Computed values

## Pd6NiTi2 [Fmmm, No. 69]
DFT (r2SCAN) results
remark: metallic, and in good metals electrons carry most of the heat
bulk over shear modulus: 2.87
longitudinal sound speed: 5.09 km/s
transverse sound speed: 2.48 km/s
mean sound speed: 2.79 km/s
Debye temperature: 340 K
minimum lattice thermal conductivity: 0.94 W/(m K)

## LaAsO3 [R3m, No. 160]
DFT (r2SCAN) results
energy of formation: -2.53 eV per atom

## MnNpSe4 [P2/m]
r2SCAN+rVV10 results
electron mass (at 13° from a): 0.34 m_e
electron mass (along b): 0.75 m_e
electron mass (at 13° from the normal to the ab plane): 0.90 m_e

## MnCu2Au6 [C2/m]
DFT (r2SCAN) results
largest spin moment within a sphere: 4.19 μB

## Ru2KO6 [P-31m, No. 162]
DFT (r2SCAN) results
electrons per atom (filled shells, K 3p): 6.0
band centre from the Fermi level (filled shells, K 3p): -11.86 eV
electrons per atom (filled shells, Ru 4d): 5.5
band centre from the Fermi level (filled shells, Ru 4d): -4.61 eV
electrons per atom (filled shells, O 2p): 4.7
band centre from the Fermi level (filled shells, O 2p): -3.59 eV

## ZnBa5 [C2/m, No. 12]
DFT (r2SCAN) results
elastic constant (C44): 7.0 GPa
elastic constant (C55): 6.3 GPa
elastic constant (C66): 5.7 GPa
elastic constant (C15): 0.6 GPa
elastic constant (C25): -2.0 GPa
elastic constant (C35): 0.0 GPa

## MgKSb [P4/nmm, No. 129]
r2SCAN+rVV10 results
mean Bader charge (K): 0.75 e
mean Bader charge (Mg): 1.54 e
mean Bader charge (Sb): -2.29 e

## Co6Fe5Ge [Immm, No. 71]
DFT (r2SCAN) results
volume: 11.5 Å³ per atom

## NaYB4H16 [C2221, No. 20]
r2SCAN + SOC results
valence spin splitting: 0.00 meV
conduction spin splitting: 1 meV

## Rh6Ti5Ge [P2/m, No. 10]
DFT (r2SCAN) results
nearest neighbours (Rh–Ge): 2.55 Å
nearest neighbours (Ti–Rh): 2.56 Å
nearest neighbours (Ti–Ti): 2.58 Å

## Pt2Fe2O7 [Fd-3m, No. 227]
r2SCAN+U results
electron density of states mass: 1.8 m_e
effective density of conduction states at 300 K: 5.8e+19 per cm³
distance to the next conduction band of its spin: 0.15 eV
hole mass: 2.8 m_e
hole density of states mass: 3.8 m_e
effective density of valence states at 300 K: 1.8e+20 per cm³

## Bi5In5Ca2 [C2/m, No. 12]
r2SCAN+rVV10 results
mean Bader charge (Ca): 1.36 e
mean Bader charge (In): -0.07 e
mean Bader charge (Bi): -0.48 e

## Y8Ge3PSe4 [R-3m, No. 166]
DFT (r2SCAN) results
mean interband ε2 from 800 to 2500 nm: 5.4

## BeN6O14 [Fdd2, No. 43]
DFT (r2SCAN) results
r2SCAN gap without the coupling: 1.74 eV

## Bi2AuSe [R-3m, No. 166]
r2SCAN+rVV10 results
interband ε2 (0.5 eV): 88
interband ε2 (0.75 eV): 62
interband ε2 (1 eV): 24
interband ε2 (1.25 eV): 13
interband ε2 (1.5 eV): 22
interband ε2 (2 eV): 30

## Ra2ScCmO6 [Fm-3m, No. 225]
DFT (r2SCAN) results
formation energy with spin-orbit coupling: -3.069 eV/atom
states at Fermi level with spin-orbit coupling: 0.28 per eV per atom